DFT results

At the transition-state theory on rev-vdW-DF2//r²SCAN+rVV10 level, the reaction C3H4F3S* → C3H4F3* + S* at a full inhibitor layer of CF3C2H4SH (bound by CF3C2H4SH → C3H4SF3* + ½ H2; 5.7 per nm²) on bare ruthenium(0001) (1.57 nm² of surface per supercell) (remark: r2SCAN+rVV10 missed its lab check on layers' densities and losses; with estimated vibrations) shows a kB T² d ln k_fwd/dT at 250 °C of 0.78 eV, a log10(kf/s⁻¹) at 250 °C of 5.6 and a base-10 logarithm of the per-site forward rate in s⁻¹ at 250 °C, assuming no reverse reaction of 5.6.
According to transition-state theory on rev-vdW-DF2//r²SCAN+rVV10, the reaction C2H5S* → C2H4 + S* + H* at a full inhibitor layer of diethyl sulfide (bound by Et2S → C2H5S* + C2H5*; 2.2 per nm²) on bare TiN(100) (1.78 nm² cell) (remark: r2SCAN+rVV10 missed its lab check on layers' densities and losses; with estimated vibrations) has a kB T² d ln k_fwd/dT at 250 °C of 1.86 eV, a log10(kf/s⁻¹) at 250 °C of -4.3, a log10 of the reverse rate constant in s⁻¹ at 250 °C of 9.3, a kB T² d ln k_des/dT for the gaseous product at 250 °C of 0.32 eV and a log10 k in s⁻¹ for the product desorption step at 250 °C of 12.5.
According to transition-state theory on HSE06-D3(BJ)//r²SCAN+rVV10, the reaction C4H12NOSi* + H* → C4H13NOSi at a full inhibitor layer of bis(dimethylamino)dimethylsilane (bound by SiMe2(NMe2)2 + H* → SiC4H12N* + C2H7N; 2.0 per nm²) on amorphous MoO3 with 4.1 OH/nm² (model of the native oxide on Mo) (1.46 nm² of surface per supercell) (remark: r2SCAN+rVV10 missed its lab check on layers' densities and losses; one patch of a glass that a learned potential made) has a kB T² d ln k_fwd/dT at 250 °C of 1.73 eV and a log10(kf/s⁻¹) at 250 °C of -3.3.
At the transition-state theory on rev-vdW-DF2//r²SCAN+rVV10 level, the reaction C5H14NSi* → CH2* + C4H12NSi* at a full inhibitor layer of (dimethylamino)trimethylsilane (bound by SiMe3(NMe2) → SiC5H14N* + ½ H2; 1.8 per nm²) on bare platinum(111) (1.67 nm² of surface per supercell) (remark: r2SCAN+rVV10 missed its lab check on layers' densities and losses; with estimated vibrations) shows a kB T² d ln k_fwd/dT at 250 °C of 0.68 eV, a log10(kf/s⁻¹) at 250 °C of 6.4 and a base-10 logarithm of the per-site forward rate in s⁻¹ at 250 °C, assuming no reverse reaction of 6.4.
At the transition-state theory on optB88-vdW//r²SCAN+rVV10 level, the reaction C6H13S* → C6H13* + S* at a full inhibitor layer of hexanethiol (bound by HexSH → C6H13S* + ½ H2; 5.9 per nm²) on bare molybdenum(110) (1.54 nm² of surface per supercell) (remark: r2SCAN+rVV10 missed its lab check on layers' densities and losses; with estimated vibrations) shows a kB T² d ln k_fwd/dT at 250 °C of 0.71 eV, a log10(kf/s⁻¹) at 250 °C of 6.6 and a base-10 logarithm of the per-site forward rate in s⁻¹ at 250 °C, assuming no reverse reaction of 6.6.
According to transition-state theory on r²SCAN+rVV10, the reaction C4H9S* → C4H8 + SH* at a full inhibitor layer of butanethiol (bound by BuSH → C4H9S* + ½ H2; 5.9 per nm²) on bare copper(100) (1.01 nm² of surface per supercell) (remark: this method missed its lab check on layers' densities and losses; with estimated vibrations) has a kB T² d ln k_fwd/dT at 250 °C of 1.51 eV, a forward log10 A (A in s⁻¹, 250 °C) of 13.5, a log10(kf/s⁻¹) at 250 °C of -1.1 and a log10 of the reverse rate constant in s⁻¹ at 250 °C of 8.5.
At the transition-state theory on optB88-vdW//r²SCAN+rVV10 level, the reaction C7H5O2* + H* → PhCOOH at a full inhibitor layer of benzoic acid (bound by PhCOOH + OH* → C7H5O2* + H2O; 5.0 per nm²) on amorphous HfO2 film surface with an areal OH density of 6.7/nm² (1.19 nm² of surface per supercell) (remark: r2SCAN+rVV10 missed its lab check on layers' densities and losses; one patch of a glass that a learned potential made) shows a kB T² d ln k_fwd/dT at 250 °C of 0.72 eV, a log10(kf/s⁻¹) at 250 °C of 6.7, a log10 of the reverse rate constant in s⁻¹ at 250 °C of 11.7, a kB T² d ln k_des/dT for the gaseous product at 250 °C of 1.14 eV and a log10 k in s⁻¹ for the product desorption step at 250 °C of 8.1.